Calculations on rocksalt CdO (-2.25% biaxial strain in the (110) plane, other dimensions held) with r2SCAN yield a calculated electronic band gap of 0.15 eV. Experimentally, unstrained CdO (Fm-3m) has an optical gap of 2.3 eV (direct).